First-principles data

| Compound | Symmetry | Method | Remark | Highest-frequency Γ mode without LO–TO splitting [cm^-1] |
|---|---|---|---|---|
| LaZr3 | P4/mmm | DFT-HSE06 | without LO-TO splitting | 188 |